When a (100)-oriented Ag2In3 surface (P4/mbm, #127) (film thickness 11.2 Å) is calculated with PBEsol, the work function is 4.2 eV.